First-principles data

According to r2SCAN+rVV10, C20H10Cl2N2O2 [P-1] has an electron effective mass m_n* (density of states) of 3.0 mₑ, an effective density of states at the conduction band edge at 300 K of 1.3e+20 cm^-3, an energy separation to the next conduction band of 1.12 eV, a hole mass of 26 mₑ, a hole DOS effective mass of 14 mₑ and an effective DOS N_v (T = 300 K) of 1.3e+21 cm^-3. According to r2SCAN+rVV10, YLa3Te6 [P2_1/c, monoclinic] has an electron effective mass m_n* (density of states) of 1.8 mₑ, an effective density of states at the conduction band edge at 300 K of 5.8e+19 cm^-3, an energy separation to the next conduction band of 0.00 eV, a hole mass of 0.50 mₑ, a hole DOS effective mass of 0.62 mₑ and an effective DOS N_v (T = 300 K) of 1.2e+19 cm^-3. At the r2SCAN level, Al2Ba2KF11 [I4/mmm, tetragonal] shows an electron effective mass m_n* (density of states) of 0.60 mₑ, an effective density of states at the conduction band edge at 300 K of 1.2e+19 cm^-3, an energy separation to the next conduction band of 0.62 eV, a hole mass of 13 mₑ, a hole DOS effective mass of 14 mₑ and an effective DOS N_v (T = 300 K) of 1.3e+21 cm^-3. According to r2SCAN+U, UGdBa2O6 [C2/m, monoclinic] has an electron effective mass m_n* (density of states) of 1.9 mₑ, an effective density of states at the conduction band edge at 300 K of 6.4e+19 cm^-3, a ΔE to next CB (same spin) of 0.05 eV, a separation between the spin-up and spin-down conduction band minima of 0.24 eV, a hole DOS effective mass of 34 mₑ and an effective DOS N_v (T = 300 K) of 5e+21 cm^-3. According to r2SCAN+rVV10, C5H9O4PS [Pna2_1, orthorhombic] has an electron effective mass m_n* (density of states) of 5.5 mₑ, an effective density of states at the conduction band edge at 300 K of 3.2e+20 cm^-3, an energy separation to the next conduction band of 0.00 eV, a hole mass of 14 mₑ, a hole DOS effective mass of 12 mₑ and an effective DOS N_v (T = 300 K) of 1e+21 cm^-3. According to r2SCAN+rVV10, PuHF5 [C2/c, monoclinic] has an electron effective mass m_n* (density of states) of 38 mₑ, an effective density of states at the conduction band edge at 300 K of 5.9e+21 cm^-3, a ΔE to next CB (same spin) of 0.33 eV, a hole mass of 29 mₑ, a hole DOS effective mass of 18 mₑ and an effective DOS N_v (T = 300 K) of 1.9e+21 cm^-3. At the r2SCAN level, Tl2OsF6 [P-3m1] shows an electron effective mass m_n* (density of states) of 27 mₑ, an effective density of states at the conduction band edge at 300 K of 3.5e+21 cm^-3, a ΔE to next CB (same spin) of 0.00 eV, a hole mass of 21 mₑ, a hole DOS effective mass of 15 mₑ and an effective DOS N_v (T = 300 K) of 1.5e+21 cm^-3. At the r2SCAN+U level, SnFeLi2O4 [C2/c, monoclinic] shows an electron effective mass m_n* (density of states) of 0.46 mₑ, an effective density of states at the conduction band edge at 300 K of 7.8e+18 cm^-3, a ΔE to next CB (same spin) of 1.63 eV, a hole mass of 48 mₑ, a hole DOS effective mass of 25 mₑ and an effective DOS N_v (T = 300 K) of 3.1e+21 cm^-3. At the r2SCAN+rVV10 level, Pb5S2Br6 [C2/m, monoclinic] shows an electron effective mass m_n* (density of states) of 0.81 mₑ, an effective density of states at the conduction band edge at 300 K of 1.8e+19 cm^-3, an energy separation to the next conduction band of 0.56 eV, a hole mass of 1.8 mₑ, a hole DOS effective mass of 3.4 mₑ and an effective DOS N_v (T = 300 K) of 1.6e+20 cm^-3. At the r2SCAN+rVV10 level, MnMgSe2 [P-4m2, tetragonal] shows an electron effective mass m_n* (density of states) of 1.1 mₑ, an effective density of states at the conduction band edge at 300 K of 2.7e+19 cm^-3, a ΔE to next CB (same spin) of 0.03 eV, a hole mass of 3.4 mₑ, a hole DOS effective mass of 8.8 mₑ and an effective DOS N_v (T = 300 K) of 6.6e+20 cm^-3. According to r2SCAN, AgNaSiF6 [P312, trigonal] has an electron effective mass m_n* (density of states) of 0.65 mₑ, an effective density of states at the conduction band edge at 300 K of 1.3e+19 cm^-3, a hole mass of 22 mₑ, a hole DOS effective mass of 27 mₑ, an effective DOS N_v (T = 300 K) of 3.4e+21 cm^-3 and an energy separation ΔE to the next valence band of 0.00 eV. According to r2SCAN, BiNaK2F6 [P2_1/c, monoclinic] has an electron effective mass m_n* (density of states) of 2.7 mₑ, an effective density of states at the conduction band edge at 300 K of 1.1e+20 cm^-3, an energy separation to the next conduction band of 0.00 eV, a hole mass of 11 mₑ, a hole DOS effective mass of 21 mₑ and an effective DOS N_v (T = 300 K) of 2.4e+21 cm^-3. At the r2SCAN+U level, InFeF5 [Immm, orthorhombic] shows an electron effective mass m_n* (density of states) of 0.51 mₑ, an effective density of states at the conduction band edge at 300 K of 9.2e+18 cm^-3, a ΔE to next CB (same spin) of 1.35 eV, a hole DOS effective mass of 39 mₑ, an effective DOS N_v (T = 300 K) of 6.1e+21 cm^-3 and an energy separation to the next valence band of the same spin of 1.48 eV. At the r2SCAN level, TiSnF6 [C2/c] shows an electron effective mass m_n* (density of states) of 14 mₑ, an effective density of states at the conduction band edge at 300 K of 1.3e+21 cm^-3, an energy separation to the next conduction band of 0.00 eV, a hole mass of 1.7 mₑ, a hole DOS effective mass of 2.7 mₑ and an effective DOS N_v (T = 300 K) of 1.1e+20 cm^-3. According to r2SCAN+rVV10, ZnAu2Br4 [I-42m] has an electron effective mass m_n* (density of states) of 0.22 mₑ, an effective density of states at the conduction band edge at 300 K of 2.6e+18 cm^-3, an energy separation to the next conduction band of 3.12 eV, a hole mass of 1.6 mₑ, a hole DOS effective mass of 2.4 mₑ and an effective DOS N_v (T = 300 K) of 9.1e+19 cm^-3. According to r2SCAN+rVV10, BiBa4Te2Cl [I4/mmm, tetragonal] has an electron effective mass m_n* (density of states) of 0.76 mₑ, an effective density of states at the conduction band edge at 300 K of 1.6e+19 cm^-3, an energy separation to the next conduction band of 0.00 eV, a hole mass of 0.41 mₑ, a hole DOS effective mass of 0.67 mₑ and an effective DOS N_v (T = 300 K) of 1.4e+19 cm^-3. At the r2SCAN+U level, UCrBa2O6 [Fm-3m, cubic] shows an electron effective mass m_n* (density of states) of 9.2 mₑ, an effective density of states at the conduction band edge at 300 K of 7e+20 cm^-3, a ΔE to next CB (same spin) of 0.17 eV, a hole DOS effective mass of 19 mₑ, an effective DOS N_v (T = 300 K) of 2.1e+21 cm^-3 and an energy separation to the next valence band of the same spin of 0.16 eV. According to r2SCAN+U, Cr2SrF6 [C2/m, monoclinic] has an electron effective mass m_n* (density of states) of 15 mₑ, an effective density of states at the conduction band edge at 300 K of 1.4e+21 cm^-3, a ΔE to next CB (same spin) of 0.00 eV, a hole DOS effective mass of 36 mₑ, an effective DOS N_v (T = 300 K) of 5.5e+21 cm^-3 and an energy separation to the next valence band of the same spin of 0.00 eV. According to r2SCAN+rVV10, C10H16 [P-421c] has an electron effective mass m_n* (density of states) of 0.55 mₑ, an effective density of states at the conduction band edge at 300 K of 1e+19 cm^-3, an energy separation to the next conduction band of 1.36 eV, a hole mass of 3.2 mₑ, a hole DOS effective mass of 4.6 mₑ and an effective DOS N_v (T = 300 K) of 2.5e+20 cm^-3. According to r2SCAN+U+rVV10, MnHgCl4 [R-3m, rhombohedral] has an electron effective mass m_n* (density of states) of 0.45 mₑ, an effective density of states at the conduction band edge at 300 K of 7.5e+18 cm^-3, a ΔE to next CB (same spin) of 1.74 eV, a separation between the spin-up and spin-down conduction band minima of 0.04 eV, a hole mass of 3.1 mₑ and a hole DOS effective mass of 4.1 mₑ. According to r2SCAN+rVV10, AgLiTeCl6 [P-31c, trigonal] has an electron effective mass m_n* (density of states) of 1.9 mₑ, an effective density of states at the conduction band edge at 300 K of 6.6e+19 cm^-3, an energy separation to the next conduction band of 0.24 eV, a hole mass of 1.7 mₑ, a hole DOS effective mass of 3.5 mₑ and an effective DOS N_v (T = 300 K) of 1.7e+20 cm^-3. At the r2SCAN+rVV10 level, C14H10O4Sn [P-1, triclinic] shows an electron effective mass m_n* (density of states) of 4.6 mₑ, an effective density of states at the conduction band edge at 300 K of 2.5e+20 cm^-3, an energy separation to the next conduction band of 0.02 eV, a hole mass of 6.8 mₑ, a hole DOS effective mass of 7.8 mₑ and an effective DOS N_v (T = 300 K) of 5.5e+20 cm^-3. At the r2SCAN+rVV10 level, ScTlRb2Br6 [R-3, rhombohedral] shows an electron effective mass m_n* (density of states) of 3.3 mₑ, an effective density of states at the conduction band edge at 300 K of 1.5e+20 cm^-3, an energy separation to the next conduction band of 0.07 eV, a hole mass of 2.6 mₑ, a hole DOS effective mass of 7.1 mₑ and an effective DOS N_v (T = 300 K) of 4.7e+20 cm^-3. At the r2SCAN+rVV10 level, Cs3Y2NpTe6 [C2/m] shows an electron effective mass m_n* (density of states) of 1.3 mₑ, an effective density of states at the conduction band edge at 300 K of 3.6e+19 cm^-3, a ΔE to next CB (same spin) of 0.17 eV, a hole mass of 2.0 mₑ, a hole DOS effective mass of 1.8 mₑ and an effective DOS N_v (T = 300 K) of 6e+19 cm^-3.